crystal	symmetry	functional	formation energy [eV per atom]
CaEuB₁₂O₈N₈	C2	HSE06	-2.00